Computed values

triclinic C10H18Br2N4S2Sn (P-1, #2) (at 3 GPa) was studied in rVV10 (remark: doubtful: the cells may differ in a second way, such as a distortion that only some of them made, so their differences needn't come from the stated change; without LO-TO splitting), where its ω_max(Γ) equals 3294 cm-1.
cubic GaCoPdHf (F-43m, #216) was studied in HSE (remark: without LO-TO splitting), where its ω_max(Γ) equals 187 cm-1.
triclinic Au3AlO6 (P-1, #2) was studied in GGA-PBEsol (remark: doubtful: it relaxed to a cell whose proportions differ from the given one's by over 8%; without LO-TO splitting), where its ω_max(Γ) equals 774 cm-1.
Within MACE-MPA-0 (machine-learned potential), rhombohedral Zn2Rh3 (R-3m, #166) (remark: without LO-TO splitting) is found to have an ω_max(Γ) of 182 cm-1.
Within PET-MAD-S 1.6+D3(BJ) (machine-learned potential), orthorhombic BiIn4Ag2SbS4 (C222, #21) (remark: without LO-TO splitting) is found to have an ω_max(Γ) of 283 cm-1.
Within PET-MAD-S 1.6 (machine-learned potential), trigonal SnMgF6 (P312, #149) (remark: without LO-TO splitting) is found to have an ω_max(Γ) of 600 cm-1.
Ti2S3Te (P3m1) was studied in rVV10 (remark: without LO-TO splitting), where its ω_max(Γ) equals 356 cm-1.
YAgAl (Imm2) was studied in PET-OMat-S (machine-learned potential) (remark: without LO-TO splitting), where its ω_max(Γ) equals 295 cm-1.
trigonal PbSbAsO6 (P312, #149) was studied in GGA-PBEsol (remark: without LO-TO splitting), where its ω_max(Γ) equals 671 cm-1.
hexagonal Zr3LiC2 (P6_3/mmc, #194) was studied in PET-OMat-S (machine-learned potential) (remark: without LO-TO splitting), where its ω_max(Γ) equals 543 cm-1.
trigonal PbCa2O3 (P-3m1, #164) was studied in r²SCAN (remark: without LO-TO splitting), where its ω_max(Γ) equals 483 cm-1.
monoclinic Mo2BaO5 (C2/m, #12) was studied in PET-OMat-S (machine-learned potential) (remark: without LO-TO splitting), where its ω_max(Γ) equals 698 cm-1.
hexagonal HfMgTe2 (P6_3/mmc, #194) was studied in GGA-PBEsol (remark: without LO-TO splitting), where its ω_max(Γ) equals 277 cm-1.
tetragonal La2SrSe2F4 (I4/mmm, #139) was studied in SevenNet-0+D3(BJ) (machine-learned potential) (remark: without LO-TO splitting), where its ω_max(Γ) equals 333 cm-1.
Within PET-OMat-S (machine-learned potential), rhombohedral FeNaAs2O6 (R3, #146) (remark: not the ground state; without LO-TO splitting) is found to have an ω_max(Γ) of 740 cm-1.
Within PET-OMAD-S (machine-learned potential), rhombohedral Zn5Hg2S4Se3 (R3m, #160) (remark: without LO-TO splitting) is found to have an ω_max(Γ) of 323 cm-1.
Within r²SCAN, tetragonal Zn2Pt2Sm (P4/mmm, #123) (remark: without LO-TO splitting) is found to have an ω_max(Γ) of 230 cm-1.
trigonal B2Al4Sb3As3 (P3m1, #156) was studied in PET-OMat-S (machine-learned potential) (remark: without LO-TO splitting), where its ω_max(Γ) equals 558 cm-1.
tetragonal InZn7N2 (P4/mmm, #123) was studied in MACE-MPA-0 (machine-learned potential) (remark: without LO-TO splitting), where its ω_max(Γ) equals 436 cm-1.
Within BEEF-vdW, MgO4 (P2/m) (remark: without LO-TO splitting) is found to have an ω_max(Γ) of 1485 cm-1.
monoclinic Nb2ZrSi3Ge3 (C2, #5) was studied in SevenNet-l3i5 (machine-learned potential) (remark: without LO-TO splitting), where its ω_max(Γ) equals 368 cm-1.
Within rev-vdW-DF2, tetragonal LiRbSe (P4/nmm, #129) (-2.4% uniaxial strain along [100]) (remark: without LO-TO splitting) is found to have an ω_max(Γ) of 374 cm-1.
TaNbC2 (P-6m2) (at 20 GPa) was studied in PET-OMAD-S (machine-learned potential) (remark: without LO-TO splitting), where its ω_max(Γ) equals 800 cm-1.
rhombohedral ZnPbTe2 (R3m, #160) (+2% biaxial strain in the (0001) plane, other dimensions held) was studied in r2SCAN+D3(BJ) (remark: without LO-TO splitting), where its ω_max(Γ) equals 200 cm-1.